DFT results

Compound; Symmetry; Case; Functional; Remark; Result
orthorhombic Hf₂Nb₂CN₂; Imm2, No. 44; neutral niobium monovacancy (5-fold site), 35-atom supercell, referenced to the pure elements; BEEF-vdW; doubtful: it includes the strain energy of another functional's geometry; formation enthalpy 3.55 eV
tetragonal WFe₂Al intermetallic; P4/mmm, No. 123; -; MS-B86bl; doubtful: it includes the strain energy of another functional's geometry; heat of formation -0.13 eV/atom
SnZnS₂ (tin zinc sulfide); -; substitutional indium impurity at the zinc site in a sheet, 1/8 substitution; r2SCAN+D3(BJ)-ATM; -; "calculated largest energy gap near the Fermi level 0.827 eV; calculated HOMO-LUMO gap 0.541 eV"
rhombohedral LaYBiTe (lanthanum yttrium bismuth telluride); R3m, No. 160; (11-20) surface plane, slab thickness = 9.0 Å; GGA-PBEsol; -; calculated E_gap 0.00 eV
Sc3Ru2PdIn3; P-62m; (10-10) surface, 19.8 Å film; GGA-PBEsol; -; density of states N(E) averaged over approximately E_F ± 0.2 eV 0.723 states/eV per atom
monoclinic Ba₂Zn₂Al intermetallic; C2/m, No. 12; substitutional magnesium impurity at the zinc site (9-fold site), 1/12 substitution; GGA-PBEsol; -; density of states N(E) averaged over approximately E_F ± 0.4 eV 0.785 states/eV per atom
rhombohedral CaY₂Al₉ intermetallic; R-3m, No. 166; substitutional hafnium impurity at the calcium site, 1/4 substitution; BEEF-vdW; -; density of states N(E) averaged over approximately E_F ± 0.4 eV 0.478 states/eV per atom
Cu2HgSnSTe3; Cm; -; r2SCAN+SOC; -; density of states N(E) averaged over approximately E_F ± 0.4 eV 0.109 states/eV per atom
FrSbO3; P-1; neutral O vacancy, 30-atom cell, from the pure elements; HSE; -; formation enthalpy 3.53 eV
BaCuSn; P-6m2; Co substituting for Cu, 1 in 8; GGA-PBEsol; -; substitution energy E_sub 0.83 eV
W3As5Br; Cm; far pair; r2SCAN+rVV10; doubtful: it includes the strain energy of another functional's geometry; energy change ΔE on forming the pair from isolated defects -0.370 eV
Y6PdCu5; Cmmm; -; PET-OMAD-S (machine-learned potential); -; "G_VRH 33.71 GPa; Hill Young's modulus E_H 88.06 GPa; polycrystalline Poisson's ratio ν (Hill average) 0.306; longitudinal wave velocity of the polycrystalline aggregate 4.287 km/s; polycrystalline shear wave velocity 2.266 km/s; Debye characteristic temperature from elastic data 277.0 K"
tetragonal TaCoAl₂ intermetallic; P4/mmm, No. 123; neutral cobalt monovacancy, 32-site supercell; GGA-PBEsol; -; density of states N(E) averaged over approximately E_F ± 0.4 eV 0.428 states/eV per atom
monoclinic HgPtCl₆ (mercury platinum chloride); C2/m, No. 12; isolated sheet, 1-layer slab; rVV10; -; energy of cleavage 0.31 J/m2
hexagonal TiPdGe (titanium palladium germanide); P6₃mc, No. 186; -; r²SCAN; -; "a-axis length 4.190 angstrom; lattice parameter c 6.312 angstrom; ρ 7.853 g/cc; mean nearest-neighbour (NN) spacing 2.555 angstrom; separation of the closest pair of atoms 2.498 angstrom"
tetragonal CoPtNi₂ intermetallic; I-4m2, No. 119; (100) surface plane, slab thickness = 9.0 Å; rev-vdW-DF2; doubtful: it includes the strain energy of another functional's geometry; surface energy 2.56 J/m2
monoclinic CdIn₄Sn₄ intermetallic; Cm, No. 8; -; SevenNet-0 (machine-learned potential); -; max. Γ phonon freq. (computed cell) 86.12 cm⁻¹
EuIn₄ intermetallic; -; (110)-cut slab, ~9 Å thick, outermost In replaced by Sn; r²SCAN; -; work function φ 3.80 eV
orthorhombic CsMgAgS₂ (cesium magnesium silver sulfide); Cmme, No. 67; -; GGA-PBEsol; -; "calculated largest energy gap near the Fermi level 2.237 eV; calculated HOMO-LUMO gap 2.237 eV"
monoclinic Fr₅Br₂I₃; C2/m, No. 12; (110) surface plane, slab thickness = 15.2 Å; HSE; -; surface energy 0.17 J/m2
monoclinic Ga₄AlAsSb₄; Cm, No. 8; neutral antisite antimony on the gallium sublattice (site 2 of 4), 30-atom supercell, referenced to the pure elements; OFR2; doubtful: it includes the strain energy of another functional's geometry; formation enthalpy 1.91 eV
Mg3Cd3S4Te2; Cm; neutral Mg interstitial, 36-atom cell; r2SCAN+D3(BJ); -; "cell spin magnetic moment 0.000 μB; maximum local spin moment 0.000 μB"
rhombohedral FrLuS₂ (francium lutetium sulfide); R-3m, No. 166; (11-20) surface plane, slab thickness = 4.0 Å; sX-LDA; doubtful: it includes the strain energy of another functional's geometry; surface energy 0.46 J/m2
trigonal Ga₂AlP₃ (gallium aluminum phosphide); P3m1, No. 156; substitutional zinc impurity at the aluminum site (site 1 of 2), 1/8 substitution; GGA-PBEsol; -; "a-axis length 3.846 angstrom; lattice parameter c 18.89 angstrom; mean dopant–neighbour distance over the 4 closest atoms 2.346 angstrom; atomic volume change ΔΩ/Ω_0 -0.224 %"